Simulation summary

[PBE+D3(BJ)] WMoSeSTe2 (P3m1), 2 + 2 superlattice: atomic volume = 21 Å^3/atom
[GGA-PBE] Cs2Na2TeS (P4mm), 1/1 superlattice: atomic volume = 36 Å^3/atom
[GGA-PBEsol] In6PNAs4 (Pmm2), 1/1 superlattice: atomic volume = 25 Å^3/atom
[r2SCAN+D3(BJ)] TiMoSe4 (P-6m2): atomic volume = 21 Å^3/atom
[PBE+D3(BJ)] WSeS (P3m1), 3 + 3 superlattice: atomic volume = 19 Å^3/atom
[PET-MAD-S 1.6 (machine-learned potential)] ordered Zr0.5Ti0.5Ge (Amm2): atomic volume = 18 Å^3/atom
[SevenNet-l3i5 (machine-learned potential)] ordered SnS0.5Se0.5 (P4/mmm): atomic volume = 26 Å^3/atom
[PW91] Nb6GaSb (Pm-3), 1/1 superlattice: atomic volume = 18 Å^3/atom
[PET-OMat-S (machine-learned potential)] SiGeN2O (Cm), 2 + 2 superlattice: atomic volume = 13 Å^3/atom
[GGA-PBEsol] Mg2ZnCdTe4 (P-4m2), 3 + 3 superlattice: atomic volume = 32 Å^3/atom
[PET-OMat-S (machine-learned potential)] Heusler Co2MnSb (Fm-3m): atomic volume = 14 Å^3/atom
[PET-MAD-S 1.6+D3(BJ) (machine-learned potential)] Sc4AlGaN6 (Pmmn), 2 + 2 superlattice: atomic volume = 10 Å^3/atom
[GFN1-xTB (tight binding)] ordered Ga0.5Al0.5P (P3m1): atomic volume = 22 Å^3/atom
[LDA] ordered Ga0.5Al0.5N (P3m1): atomic volume = 11 Å^3/atom
[PW91] Ta2SiGe (Pmm2): atomic volume = 17 Å^3/atom
[PET-OMat-S (machine-learned potential)] MnFeCo2 (Immm): atomic volume = 12 Å^3/atom